PBEsol on r2SCAN geometries predicts that solute La atoms in OsAl (Pm-3m, no. 221) (rich limits from the elemental reference phases or the onset of spontaneous vacancy formation, neglecting secondary compound phases) (remark: the same calculation in r2SCAN missed its lab check; this route is in doubt) has an activation energy for Os-vacancy-mediated diffusion at equilibrium under Os-rich conditions, referenced to the most stable site of 4.04 eV, a Q (V_Al mechanism, equilibrium, Os-rich, from the most stable site) of 5.87 eV, a Q (V_Os mechanism, equilibrium, Al-rich, from the most stable site) of 3.34 eV and an activation energy for Al-vacancy-mediated diffusion at equilibrium under Al-rich conditions, referenced to the most stable site of 7.99 eV.